rhombohedral ZnCo2Ba2 (R-3m, No. 166) by rMS-RPBEl → density of states within about 0.2 eV of the Fermi energy 0.947 states/eV per atom, spin polarisation in the vicinity of the Fermi level 1.12 %, largest local magnetic moment (spin contribution) 1.531 Bohr magnetons
rhombohedral AgPdC2 (R-3m, No. 166) by HSE06 → average volume per atom 12.5 Å³/atom